DFT results

Ge₃Si₃N₈ (space group R3, no. 146), uniaxial ε_[0001] = -3.6%, ε_⊥ = 0
functional: DFT (PBEsol)
axial stress under uniaxial loading (tensile positive): -18.08 GPa

Ge₄TeSe₃ (space group R3m, no. 160), uniaxial ε_[0001] = +3.6%, ε_⊥ = 0
functional: DFT (PBEsol)
axial stress under uniaxial loading (tensile positive): 1.685 GPa

Sn₄AuPdSb₄ (space group C222, no. 21), +1.2% [010] uniaxial strain
functional: DFT (PBEsol)
axial stress under uniaxial loading (tensile positive): 0.863 GPa

PbSi3C3Sn (space group P3m1), +3% uniaxial strain along [11-20]
functional: rev-vdW-DF2
axial stress under uniaxial loading (tensile positive): 6.137 GPa

Sn₂Hf₄SiGeO₁₆ (space group P4̄m2, no. 115), uniaxial ε_[110] = +1.6%, ε_⊥ = 0
functional: r2SCAN meta-GGA
axial stress under uniaxial loading (tensile positive): 4.208 GPa

chalcopyrite CuInSe2 (space group I-42d), -1% uniaxial strain along [001]
functional: DFT (PBE)
remark: doubtful
axial stress under uniaxial loading (tensile positive): -0.486 GPa

In₄CdMgO₈ (space group F4̄3m, no. 216), uniaxial ε_[110] = -3%, ε_⊥ = 0
functional: DFT (PBEsol)
axial stress under uniaxial loading (tensile positive): -6.855 GPa

NiPdSi₂ (space group P2₁, no. 4), -0.75% [001] uniaxial strain
functional: DFT (PBEsol)
remark: doubtful
axial stress under uniaxial loading (tensile positive): -0.483 GPa

TiCrCN (space group P4/mmm, no. 123), -3% [100] uniaxial strain
functional: DFT-LDA
remark: not the ground state; doubtful
axial stress under uniaxial loading (tensile positive): -10.03 GPa

Cu₄Ni (space group R3̄m, no. 166), uniaxial ε_[0001] = +2.4%, ε_⊥ = 0
functional: DFT (PBEsol)
remark: doubtful
axial stress under uniaxial loading (tensile positive): 7.246 GPa

SiGe (space group Cm), +3% uniaxial strain along [100], other dimensions held
functional: DFT (PBEsol)
axial stress under uniaxial loading (tensile positive): 4.827 GPa

Y3Ni6Si2 (space group Im-3m), +2.4% uniaxial strain along [111], other dimensions held
functional: DFT (PBE)
remark: doubtful
axial stress under uniaxial loading (tensile positive): 4.815 GPa

SnCs₂GeI₆ (space group P4/m, no. 83), uniaxial ε_[001] = -3%, ε_⊥ = 0
functional: DFT (PBE)
axial stress under uniaxial loading (tensile positive): -1.234 GPa

Ga₂Y (space group P6/mmm, no. 191), +3% [0001] uniaxial strain
functional: DFT (PBEsol)
remark: doubtful: two programs disagree under PBEsol
axial stress under uniaxial loading (tensile positive): 3.137 GPa

CuFeSr₂O₆ (space group Fm3̄m, no. 225), +2.4% [111] uniaxial strain
functional: DFT (PBEsol)
remark: doubtful
axial stress under uniaxial loading (tensile positive): 4.858 GPa

stannite CdCu₂SiTe₄ (space group I4̄2m, no. 121), +0.8% [110] uniaxial strain
functional: DFT (PBEsol)
remark: doubtful
axial stress under uniaxial loading (tensile positive): 0.463 GPa